Simulation summary

- SiGe [R-3m], +1.5% uniaxial strain along [0001]: Tersoff (force field) volume per atom 21.5 A^3/atom